Within r2SCAN, on the structure from HSE06, LiZnSb (F-43m) is found to have an electronic contribution to the dielectric constant (r2SCAN) of 14.95.

Ga2SbP (P-4m2) was studied in r2SCAN, on the structure from HSE06, where its electronic contribution to the dielectric constant (r2SCAN) equals 12.68.

Na5H5B6O14 (P-1) was studied in r2SCAN, on the structure from r2SCAN, where its electronic contribution to the dielectric constant (r2SCAN) equals 2.36.

magnesite (MgCO3) was studied in r2SCAN, on the structure from HSE06, where its electronic contribution to the dielectric constant (r2SCAN) equals 2.65.

K2Ti6O13 (C2/m) was studied in r2SCAN, on the structure from HSE06, where its electronic contribution to the dielectric constant (r2SCAN) equals 3.65.

ScOF (Pca21) was studied in r2SCAN, on the structure from r2SCAN, where its electronic contribution to the dielectric constant (r2SCAN) equals 3.56.

MgZnSi2O6 (Pbca) was studied in r2SCAN, on the structure from r2SCAN+rVV10, where its electronic contribution to the dielectric constant (r2SCAN) equals 2.91.

Within r2SCAN, on the structure from HSE06, CuSbTe2 (P3m1) is found to have an electronic contribution to the dielectric constant (r2SCAN) of 32.55.

Within r2SCAN, on the structure from r2SCAN, LiPa7As4S12 (P1) is found to have an electronic contribution to the dielectric constant (r2SCAN) of 13.31.

Within r2SCAN, on the structure from r2SCANh, PbCdP2Se6 (P21) is found to have an electronic contribution to the dielectric constant (r2SCAN) of 7.63.

Within r2SCAN, on the structure from HSE06, MgZnAs4 (F222) is found to have an electronic contribution to the dielectric constant (r2SCAN) of 11.10.

Within r2SCAN, on the structure from HSE06, Mg15H22F8 (C2/m) is found to have an electronic contribution to the dielectric constant (r2SCAN) of 2.19.

Within r2SCAN, on the structure from r2SCAN+rVV10, NaAlSiO4 (P1) is found to have an electronic contribution to the dielectric constant (r2SCAN) of 2.25.

PdAsP (P-1) was studied in r2SCAN, on the structure from r2SCAN+rVV10, where its electronic contribution to the dielectric constant (r2SCAN) equals 20.12.

PbCO3 (R-3c) was studied in r2SCAN, on the structure from HSE06, where its electronic contribution to the dielectric constant (r2SCAN) equals 3.64.

BiTaO4 (P2/c) was studied in r2SCAN, on the structure from HSE06, where its electronic contribution to the dielectric constant (r2SCAN) equals 5.71.